Computed values

[rev-vdW-DF2] elementary step CH₃OH* → CH₃O* + H* on F-covered Mo(321) with 10.8 preadsorbed F atoms per nm², supercell area of 1.11 nm² (remark: this method missed its lab check on clean surfaces' barriers): energy barrier for the surface reaction from the adsorbed initial state = 0.57 eV, activation barrier for the back reaction starting from separately adsorbed products = 1.44 eV, ΔΔE_TS (covered − clean, each vs. gas phase) = 0.67 eV
[r2SCAN+rVV10//rev-vdW-DF2] reaction Rh(Me-amd)(CO)2* → Rh(CO)2* + Me-amd* on Rh(111) precovered with 10.2 O per nm², 1.57 nm² cell, Me-amd: N,N'-dimethylacetamidinate (remark: the same calculation in rev-vdW-DF2 missed its lab check on clean surfaces' barriers; DFT didn't follow the whole path; the slab's lower magnetic state isn't used): energy barrier for the surface reaction from the adsorbed initial state = 1.07 eV, TS energy vs. gas-phase reactant = -1.54 eV
[r2SCAN+rVV10//rev-vdW-DF2] reaction Cu(hfac)* → Cu(CF3C(O)CC(CF3)O)* + H* on Al/Cu-terminated θ-CuAl2(101), hfac: hexafluoroacetylacetonate (remark: the same calculation in rev-vdW-DF2 missed its lab check; the barrier may be too low, as DFT didn't follow the whole path): energy barrier for the surface reaction from the adsorbed initial state = 1.91 eV
[rev-vdW-DF2] elementary step CH₃CH₂OH* → CH₃CHOH* + H* on the Ru(0001) surface precovered by 1.9 chd nm⁻², 1.59 nm² cell, chd: 1,3-cyclohexadiene (remark: this method missed its lab check on clean surfaces' barriers): energy barrier for the surface reaction from the adsorbed initial state = 0.72 eV, activation barrier for the back reaction starting from separately adsorbed products = 0.93 eV